Calculated properties

We ran WC on wurtzite magnesium oxide in #186 and found that its effective mass of electrons is 0.34 mₑ.